Calculations on the (11-20) surface plane of Ni3GeSi (space group P-6m2, #187) (film thickness 11.4 Å) with HSE06 yield a D(E) averaged from about 0.2 eV below to about 0.2 eV above E_F of 0.350 states/eV per atom.
With HSE06, we obtain for the (001) surface of Mn5Ga6 (space group Immm) (5.9 Å film) a D(E) averaged from about 0.2 eV below to about 0.2 eV above E_F of 0.336 states/eV per atom and a maximum local spin moment of 4.224 μB.
Calculations on a (001) film of Cu2Al (t_film ≈ 8 Å, surface ∥ parent {0001}_hex) with PBEsol yield a D(E) averaged from about 0.2 eV below to about 0.2 eV above E_F of 0.376 states/eV per atom.
Calculations on MgTi2Pt2 (space group P4/mbm, #127) with optB88-vdW yield a D(E) averaged from about 0.2 eV below to about 0.2 eV above E_F of 0.582 states/eV per atom.